Simulation summary

formula & symmetry & method & net spin moment (with spin-orbit coupling) [μB per formula unit] \\
\hline
Au3PtZr4 & Cm & r²SCAN & 0.28 \\
tetragonal SiU3 & - & r²SCAN & 1.36 \\
PtSc7Br12 & R-3 & r²SCAN+rVV10 & 1.00 \\
IrSc6Zn3 & P2_1/m & r²SCAN & 0.64 \\
V2Ni4Pt3 & P-1 & r²SCAN & 0.83 \\
K3PbPu3S8 & R-3m & r²SCAN+rVV10 & 4.35 \\
Y5Al2Sn & I4/mcm & r²SCAN & 0.71 \\
KTl2F8 & C2/m & r²SCAN & 1.00 \\
Y10In3Sn3 & P-62m & r²SCAN & 0.75 \\
Ba2Cu3I2O4 & I4/mmm & r²SCAN & 0.93 \\
O7Pb2Pu2 & Cm & r²SCAN+U & 5.69 \\
Nb5PbSe8 & C2/m & r²SCAN & 0.19 \\
NpPa3Rb4S12 & Im-3m & r²SCAN+rVV10 & 0.96 \\
IrRh4Ti5 & P4/mmm & r²SCAN & 0.91 \\
La6S4Sn & Cmcm & r²SCAN+rVV10 & 0.99 \\
Ba5BiP2 & I4/mcm & r²SCAN+rVV10 & 0.97 \\